Simulation summary

With ωB97M-V//ωB97X-D3(BJ), we obtain for the Te(SiH₃)⁺ + SiH₃ + 2e⁻ channel in electron ionization of gas-phase Te(SiH₃)₂ (remark: not checked against measurements) a thermochemical threshold energy at 0 K of 11.21 eV.
Calculations on the gas-phase dissociative electron attachment e⁻ + AlMe2(GeH3) → AlMe2⁻ + GeH3 with PBE0-D3(BJ)//ωB97X-D3(BJ) (remark: not checked against measurements) yield a thermochemical threshold energy at 0 K of 2.13 eV.
With r²SCAN-D4//ωB97X-D3(BJ), we obtain for e + MnI(CO)₄ → I + Mn(CO)₄+ + 2e (dissociative ionization, gas phase) (remark: not checked against measurements; a ground state's spin is unsure) a thermochemical threshold energy at 0 K of 10.70 eV.
Calculations on the gas-phase dissociative ionization e⁻ + Ni(EtCp) → Ni⁺ + EtCp + 2 e⁻ with ωB97M-V//ωB97X-D3(BJ) (remark: not checked against measurements; unsure, as CCSD(T) disagrees) yield a thermochemical threshold energy at 0 K of 10.31 eV.
Calculations on the gas-phase dissociative electron attachment e⁻ + SbCl2(OEt) → SbCl(OEt)⁻ + Cl with r²SCAN-D4//ωB97X-D3(BJ) (remark: not checked against measurements) yield a thermochemical threshold energy at 0 K of 2.17 eV.
Calculations on e + SF₅Cl → F + SF₄Cl+ + 2e (dissociative ionization, gas phase) with ωB97M-V//ωB97X-D3(BJ) (remark: not checked against measurements) yield a thermochemical threshold energy at 0 K of 13.21 eV.
Calculations on the CCl₂CCl + H⁺ + 2e⁻ channel in the electron ionization of gas-phase C₂HCl₃ (parent molecule: trichloroethylene) with PBE0-D3(BJ)//ωB97X-D3(BJ) yield a thermochemical threshold energy at 0 K of 18.17 eV.
Calculations on the gas-phase DEA reaction OsO₂Cl₂ + e⁻ → OsO₂Cl⁻ + Cl with CCSD(T)//ωB97X-D3(BJ) (remark: not checked against measurements; some of this molecule's thresholds have a large triples correction) yield a thermochemical threshold energy at 0 K of -0.36 eV.
With ωB97M-V//ωB97X-D3(BJ), we obtain for the gas-phase dissociative electron attachment e⁻ + tBu-amd → CH3C(N)NC(CH3)3⁻ + tBu (parent molecule: the neutral radical of the N,N'-di-tert-butylacetamidinato ligand) (remark: not checked against measurements) a thermochemical threshold energy at 0 K of 0.92 eV.
With r²SCAN-D4//ωB97X-D3(BJ), we obtain for the gas-phase dissociative ionization e⁻ + MoMe → Mo⁺ + CH3 + 2 e⁻ (remark: not checked against measurements) a thermochemical threshold energy at 0 K of 9.42 eV.
With r²SCAN-D4//ωB97X-D3(BJ), we obtain for the gas-phase ion-pair formation e⁻ + MoCp(allyl)(CO)2 → MoCp(CO)2⁺ + allyl⁻ + e⁻ (remark: not checked against measurements; a ground state's spin is unsure) a thermochemical threshold energy at 0 K of 9.88 eV.
Calculations on the gas-phase dissociative electron attachment e⁻ + RhCp(PF3) → Rh(PF3)⁻ + Cp with ωB97M-V//ωB97X-D3(BJ) (remark: not checked against measurements; a ground state's spin is unsure) yield a thermochemical threshold energy at 0 K of 1.67 eV.
Calculations on the gas-phase dissociative electron attachment e⁻ + ScCl2(NCO) → ScCl2 + NCO⁻ with r²SCAN-D4//ωB97X-D3(BJ) (remark: not checked against measurements) yield a thermochemical threshold energy at 0 K of 1.88 eV.
Calculations on the gas-phase ion-pair formation e⁻ + InMe(NHMe) → In(NHMe)⁺ + CH3⁻ + e⁻ with PBE0-D3(BJ)//ωB97X-D3(BJ) (remark: not checked against measurements) yield a thermochemical threshold energy at 0 K of 8.06 eV.
Calculations on the electron-induced dipolar dissociation of gaseous SnCl₄ into Cl⁻ and SnCl₃⁺ with PBE0-D3(BJ)//ωB97X-D3(BJ) (remark: not checked against measurements) yield a thermochemical threshold energy at 0 K of 8.65 eV.
Calculations on the reaction SiH₂(py)(g) + e⁻ → SiH₂⁻(g) + C5H5N(g) (py: pyridine) with CCSD(T)//ωB97X-D3(BJ) (remark: not checked against measurements) yield a thermochemical threshold energy at 0 K of 0.21 eV.